* Al1 O3 Sc1 in R3c: LDA D_calc 4.22 g/cm^3, E_compound − E_competing phases 50 meV per atom [measured: Al1 O3 Sc1 (perovskite, Pnma): density 4.28 g/cm³]
* Co2 Fe3 Y1 in P6/mmm, H interstitial: r²SCAN binding energy of an extra hydrogen atom to the host lattice 0.11 eV, ΔV on adding one H atom 1.4 Å³, change in total cell magnetisation on addition of one hydrogen atom 0.43 μ_B, drop in the cell's total magnetization with one H atom added -0.43 μ_B
* GdNiO3 in Pnma, (121) surface: r²SCAN (remark: on (121), next to Ni and O) r2SCAN H2* dissociation barrier 0.44 eV, r2SCAN H2(g) dissociative chemisorption barrier 0.31 eV, adsorption energy ΔE_ads of H2 dissociated into neighboring fragments, calculated with r2SCAN -1.34 eV, ETS(H2 dissociation, r²SCAN) 0.31 eV
* Rh5Si4 in P21/m: r²SCAN formation enthalpy -0.7 eV atom⁻¹